zinc blende gallium monoarsenide [F4̄3m, cubic] was studied in G0W0@r2SCAN, where its hole Fermi-surface complexity factor from one-shot GW equals 2.0, its hole mass mh at the G_0W_0 level (min. over directions) equals 0.39 m₀, its hole mass mh at the G_0W_0 level (max. over directions) equals 0.39 m₀, its assured Fermi surface complexity factor for holes from G0W0 equals 2.0 and its assured hole density-of-states effective mass (G0W0) equals 0.62 m₀.
Within r2SCAN+U, La2MgMnO6 [P21/c] (gap: HSE06, wavelength: 193, thickness: 500) is found to have a calculated EP at the smallest direct gap of 0.00 eV.
Within AMSET without the carriers' screening of phonons (r2SCAN's bands fitted to HSE06's, with spin-orbit coupling), TlUO₂(HSeO₃)(SeO₃) [P2₁/c, monoclinic] is found to have a ratio of POP to total scattering rate for electrons in the pristine crystal at T = 900 K of 87 %, an n-type power factor anisotropy at 900 K (AMSET, best-axis peak over worst-axis value at the same doping) of 9.6, a peak n-type thermoelectric power factor S²σ at 900 K along the most favorable axis, from AMSET of 0.0 μW/(cm K²), an electrical conductivity at an electron concentration of 10¹⁹ cm⁻³ and 900 K (AMSET) of 0.00 S/cm and a μn from AMSET at 900 K and 10¹⁹ electrons/cm³ of 0.0 cm2/V·s.
Within r2SCAN, the (302̄) face of Hf₃Zr₂Si₄ [P2₁/c, monoclinic] is found to have an electron work function of 3.88 eV.
Within r2SCAN+rVV10, TaIr₅ [P4/mmm, tetragonal] is found to have a shear modulus of 225 GPa and an E of 561 GPa.
Sr₂CuGa₇ [P4̄m2, tetragonal] was studied in r2SCAN, where its magnetic moment equals 0.00 μB per atom.
Within r2SCAN+DMFT at 600 K with a fixed double counting, Cr23C6-type Fe₂₃B₆ is found to have a relative resistivity variation (assumed scattering rate 1/τ → 0.1/τ) of 7 %, a paramagnetic PF (DMFT, 600 K) of 0.0 μW/(cm K²) and an electronic contribution to the thermal conductivity of the paramagnetic phase at 600 K (DMFT) of 16.0 W/(m K).
Within r2SCAN, the (100) face of Pd₈AuTe₂ [C2/m, monoclinic] is found to have an electron work function of 4.69 eV.